First-principles data

formula; space group; case; experiment; functional; remark; result
full-Heusler AlFe₂Ta; Fm3̄m; +2.4% (110) biaxial strain; -; HSE; -; calculated min. direct gap 1.413 eV
MgSiO₃; R32; 6 GPa; MgSiO3 (enstatite, Pbca) at ambient pressure: thermal conductivity = 4.34 W/(m K) (293 K), thermal conductivity = 4.5 W/(m K) (298 K, average of literature measurements, mostly 20-35 C); r²SCAN; -; "lowest q = 0 optical phonon frequency ν_opt (minus sign if imaginary) 246.5 1/cm; directionally averaged lattice thermal conductivity κL at 300 K 23.52 W/mK; lattice contribution to the thermal conductivity normal to the c axis at 300 K 21.17 W/mK; c-axis component of the lattice thermal conductivity tensor at 300 K 28.23 W/mK; κl,avg (300 K, no isotope scattering) 23.86 W/mK"
Ti₅Zn; P6̄m2; -; -; GGA-PBEsol; doubtful; ρλ figure of merit for c-axis transport 25.48 10⁻¹⁶ Ω m²
TiWGeSi₃; P4/mmm; -; -; GGA-PBEsol; -; volume 14 A^3/atom
AlGaZnS₂O₂; C2; -; -; HISS; -; "isotropic aggregate VP 5.881 km s⁻¹; transverse acoustic velocity vT in polycrystalline form 3.235 km s⁻¹; Debye temperature ΘD from the average sound velocity 423.0 K"
Be₄SO₃; Cm; -; -; PET-OMAD-S (machine-learned potential); -; "transverse acoustic velocity vT in polycrystalline form 6.108 km s⁻¹; Debye temperature ΘD from the average sound velocity 983.0 K"
NiZrSi; Imma; -; -; r²SCAN; -; "mass per unit volume 6.901 g/cc; average nearest-neighbor distance 2.604 Å; cell parameter a 4.932 Å; b lattice parameter 5.016 Å; unit cell dimension c 6.926 Å; ⟨d⟩ from the Zr site to its 16 NNs 2.933 Å"
Ge4Si; C2/m; -; -; GGA-PBEsol; without LO-TO splitting; ω_max(Γ) 388 1/cm